Computed values

Calculations on NaAlH4 [Imma] with r²SCAN (remark: the crystal is unstable) yield an energy cost of H$_2$ loss of 0.15 eV per molecule.
With a learned potential, on a structure that the potential relaxed and DFT didn't, we obtain for LaCoC [P4$_2$/mmc] a V$_{MLIP}$ (MLIP-relaxed geometry, not DFT-relaxed) of 17.26 Å3/atom, a formation energy from a machine-learning potential on its own relaxed structure without DFT relaxation of -0.190 eV atom⁻¹ and a MLP-predicted formation energy with respect to competing phases for a structure relaxed by the MLP only, without DFT of 51 meV atom⁻¹.
With r2SCAN+rVV10, we obtain for LaW$_2$As$_5$ [P$\bar{1}$] a heat of formation of -0.44 eV atom⁻¹.
Calculations on Ti$_4$Mn$_2$AlC$_5$ [P6$_3$/mmc] (j: 0.55, double counting: fixed, bands: r2scan, kelvin: 600) with r2SCAN+DMFT at 600 K with J = 0.55 eV and a fixed double counting, paramagnetic yield an energy gap from paramagnetic DMFT of 0.0 eV, a DMFT long-time local moment along one axis in the paramagnetic state, maximum over sites of 0.78 Bohr magnetons and a largest equal-time local moment ⟨m_z²⟩^(1/2) from dynamical mean-field theory (DMFT) of 1.96 Bohr magnetons.